Q: What does DFT-r2SCAN give for an O monovacancy in ferroelectric orthorhombic HfO2 (most stable configuration of each charge state) (remark: not checked against measurements)?
A: The relaxation volume of the defect with charge +1, electron chemical potential at the VBM is -0.9 Å^3 and the relaxation volume for q = +1, EF at the CBM is 0.9 Å^3.

Q: What does DFT-HSE06 give for a Ge substitutional on In next to a N substitutional on O in bixbyite In2O3 (#206) (charge +1, spin 1/2, on the In site with 6 O at a mean 2.18 Å, about C1 symmetry, nucleus: O with 4 In at 2.14 to 2.23 Å, 2.85 Å from the atom with the most spin) (remark: this charge is never the stable one)?
A: The isotropic ¹⁷O HFCC is -10.3 MHz, the oxygen-17 anisotropic hyperfine constant b, defined by A∥ = a + 2b is -6.71 MHz, the nuclear quadrupole coupling constant of ¹⁷O is 1.14 MHz, the ηQ is 0.45, the Voronoi spin population of the atom is 0.037 electrons and the s-orbital spin population in the atom's PAW sphere is 0.002 electrons.

Q: What does DFT-r2SCAN give for Al2NiY (#63) (cell edges ordered a < c < b)?
A: The unit-cell edge length a is 4.030 Å, the b-axis lattice constant is 10.290 Å and the lattice parameter c is 6.843 Å.

Q: What does ωB97X-D3(BJ) give for gaseous SrO⁻ (doublet, anion of: strontium monoxide)?
A: The Hirshfeld charge q(Sr) is -0.12 e, the Hirshfeld charge q(O) is -0.88 e, the net Hirshfeld spin population at the Sr site is 0.99 and the net Hirshfeld spin population at the O site is 0.01.

Q: What does transition-state theory on r²SCAN-D4//PBE0-D3(BJ) give for the gas-phase reaction TaMe5 + H2S → TaMe4(SH) + CH4 (remark: not checked against measurements; the barrier from the reactants' complex may be much higher)?
A: The log10 k_eff (s⁻¹) per molecule at 100 Pa co-reactant pressure and 200 °C is -0.4, the log10 k_eff (s⁻¹) per molecule at 100 Pa co-reactant pressure and 300 °C is 0.0 and the log10 k_eff (s⁻¹) per molecule at 100 Pa co-reactant pressure and 400 °C is 0.3.

Q: What does r²SCAN+rVV10 give for an O atom (in CH3O3S; bonded to S; one of 2 alike) of reacted MeSO3H (split into CH3O3S (on Si) and H (on O)) on dehydrated amorphous SiO2 surface exposing strained silicon atoms and bearing 1.4 free OH groups per square nanometer (adsorption density 0.69 nm⁻²) (remark: one small patch, and a learned potential made the glass; the surface is metastable, as it has a lower form; other products may be lower)?
A: The bond length d(O-S) is 1.43 Å and the height above the topmost non-hydrogen atom of the adsorbate-free surface is 0.6 Å.

Q: What does RPBE//rev-vdW-DF2 give for the reaction HCOOH(g) → 3/4 CO2(g) + 1/4 CH4(g) + 1/2 H2O(g) (remark: not checked against measurements)?
A: The electronic energy change of the reaction, ΔE is -0.62 eV, the thermodynamic driving force as ΔG of reaction at 200 °C, each gas at 1 bar is -0.92 eV, the thermodynamic driving force as ΔG of reaction at 300 °C, each gas at 1 bar is -0.98 eV and the thermodynamic driving force as ΔG of reaction at 400 °C, each gas at 1 bar is -1.04 eV.

Q: What does HSE06 + Boltzmann transport with a constant mean free path give for BaCu (#194) (r2SCAN-relaxed structure) (remark: not checked against measurements; without dispersion, so weakly bound layers or chains may lie too far apart)?
A: The transverse orbital magnetoresistance Δρ/ρ at Bλ = 100 T nm (averaged over three axes) is 4.6 %, the transverse orbital magnetoresistance Δρ/ρ at Bλ = 1000 T nm (averaged over three axes) is 88 %, the three-axis-averaged longitudinal orbital magnetoresistance at Bλ = 100 T·nm is 2.2 % and the three-axis-averaged longitudinal orbital magnetoresistance at Bλ = 1000 T·nm is 26 %.

Task: estimate the harmonic transition-state theory on rev-vdW-DF2 result for the surface reaction CH2NH2(ads) → CH2NH(ads) + H(ads) on the Mo/N-terminated (001) plane of β-Mo2N (remark: this method missed its lab check on barriers).
Answer: log10 of the backward rate constant in site⁻¹ s⁻¹ at 300 °C and unit coverages -1.0

Q: What does PBEsol (partly with r²SCAN force constants) + T-matrix and Boltzmann transport give for interstitial Li in MgO (Fm-3m) (charge +1, no free-carrier scattering, 1e20 defects/cm³) (remark: the same calculation in r2SCAN missed its lab check on dopants that give free carriers; the defect's scattering is probably a little low)?
A: The defect contribution to the mean phonon scattering rate at 2 THz is 3.8 ns⁻¹, the defect contribution to the mean phonon scattering rate at 3 THz is 22 ns⁻¹, the defect contribution to the mean phonon scattering rate at 4 THz is 66 ns⁻¹, the defect contribution to the mean phonon scattering rate at 6 THz is 140 ns⁻¹, the defect contribution to the mean phonon scattering rate at 8 THz is 130 ns⁻¹ and the defect contribution to the mean phonon scattering rate at 12 THz is 190 ns⁻¹.

Q: What does PBEsol on r²SCAN geometries give for the γ-line for a rigid shift of 1/2[1-10] on the (111) plane of GaSb (#216) (shuffle-set slip, 10×10²⁰ valence-band holes per cubic centimeter) (remark: not checked against measurements)?
A: The unstable SFE with out-of-plane relaxation only is 862 mJ/m².

Task: estimate the rev-vdW-DF2 result for Zn(C2H5)2 adsorbed on the Mo(110) surface precovered with 3.6 × 10^14 C2H5/cm² (slab area 1.12 × 10⁻¹⁴ cm² per cell) (remark: the layer rearranges into a higher form than its reference, and a lower one may exist; an adsorbed state may be short-lived).
Answer: closest Zn(ads)–Mo(surf) contact 2.69 Å, closest C(ads)–Mo(surf) contact 2.29 Å, closest H(ads)–Mo(surf) contact 2.01 Å, maximum Zn-C bond length within the adsorbate 2.25 Å, longest C-C bond length in the adsorbate 1.53 Å and d(C–H) in the adsorbate 1.16 Å